B3LYP-D4/C-PCM with no outer waters predicts that the monocation [BiF(OH)(H2O)3]⁺ in water solution (distorted tetragonal pyramidal, singlet) has a bond length from Bi to F of 2.142 Å, a bond length from Bi to hydroxide of 2.116 Å, a shortest bond length from Bi to water of 2.471 Å and a longest bond length from Bi to water of 2.604 Å.

r²SCAN-D4//rev-vdW-DF2 gives solid Sn(C6H6NSe)(Me)2Cl (C6H6NSe has SMILES Cc1cccnc1[Se-]) (molecular crystal, SG P21/c, 4 f.u./primitive cell) (remark: the same calculation in rev-vdW-DF2 missed its lab check on differences between like compounds) a static sublimation energy (no vibrations) of 103.8 kJ/mol, a sublimation enthalpy at 298 K (estimated as the static energy minus 2RT) of 98.8 kJ/mol and a D4 dispersion part of the static sublimation energy of 58.2 kJ/mol.